DFT results

We ran r2SCAN+U on Cr4OF11 [P1] and found that its elastic tensor component C$_{24}$ is 19.4 GPa, its elastic tensor component C$_{25}$ is 0.6 GPa, its elastic tensor component C$_{26}$ is 2.8 GPa, its elastic tensor component C$_{34}$ is -6.4 GPa, its elastic tensor component C$_{35}$ is -2.2 GPa and its elastic tensor component C$_{36}$ is 1.1 GPa.
When SrAuP [P-6m2] is calculated with r2SCAN, the electronic density of states N(E$_F$) with SO coupling is 0.11 per eV per atom.
When BiAuCl$_6$ [P$\bar{1}$, triclinic] is calculated with r2SCAN+rVV10, the modulus of rigidity (G) is 9.5 GPa, the Young modulus is 24.4 GPa, the lateral contraction ratio ν is 0.29, the theoretical density is 4.86 g/cm3, the hydrostatic bulk modulus is 15.5 GPa and the universal anisotropy index A^U is 2.3.
When TiRh$_3$ [P6$_3$/mmc, hexagonal] is calculated with r2SCAN, the ratio of absorption cross-section to particle volume for a small sphere suspended in water at wavelengths of 400 to 700 nm is 5.5 μm²/μm³ and the ratio of absorption cross-section to particle volume for a small sphere suspended in water at wavelengths of 700 to 1350 nm is 3.2 μm²/μm³.
We ran r2SCAN+rVV10 on Tl3DyBi2S6 [C2/m] and found that its volume per atom is 26.4 Å³ per atom.
We ran r2SCAN+rVV10 on C$_{10}$H$_{15}$N$_3$O$_4$ [Pc, monoclinic] and found that its carbon 2p occupation number per atom is 2.7, its barycentre of the filled part of the C 2p band referenced to the valence band edge E$_v$ is -5.43 eV, its hydrogen 1s occupation number per atom is 0.6, its barycentre of the filled part of the H 1s band referenced to the valence band edge E$_v$ is -6.21 eV, its oxygen 2p occupation number per atom is 4.6 and its barycentre of the filled part of the O 2p band referenced to the valence band edge E$_v$ is -3.57 eV.
When Ca$_4$SiAs [P4/mmm, tetragonal] is calculated with r2SCAN, the Fermi-level DOS projected onto Ca 3d orbitals (per eV per Ca atom) is 0.52, the Fermi-level DOS projected onto Si 3p orbitals (per eV per Si atom) is 0.072, the Fermi-level DOS projected onto As 4s orbitals (per eV per As atom) is 0.005 and the Fermi-level DOS projected onto As 4p orbitals (per eV per As atom) is 0.028.
When SrMgBiF [P4/nmm, tetragonal] is calculated with r2SCAN+rVV10, the formation energy from the elements is -2.06 eV/atom.
When Ti5Nb5Mo2 [C2/m] is calculated with r2SCAN, the average Ti Bader charge is 0.86 e, the average Nb Bader charge is -0.49 e and the average Mo Bader charge is -0.91 e.
When Rb$_3$Cu$_5$O$_4$ [P2$_1$/c, monoclinic] is calculated with r2SCAN, the conduction-band effective mass is 1.60 m_e.
When Ba$_2$PdGaAl$_6$ [R$\bar{3}$m, rhombohedral] is calculated with r2SCAN, the ratio of absorption cross-section to particle volume for a small sphere suspended in water at wavelengths of 400 to 700 nm is 11 μm²/μm³ and the ratio of absorption cross-section to particle volume for a small sphere suspended in water at wavelengths of 700 to 1350 nm is 5.2 μm²/μm³.
When C$_9$H$_{13}$N$_5$O$_5$ [P2$_1$, monoclinic] is calculated with r2SCAN+rVV10, the m$_e$* along b is 20 m_e and the conduction-band effective mass at 12° from the normal to the (001) plane is 24 m_e.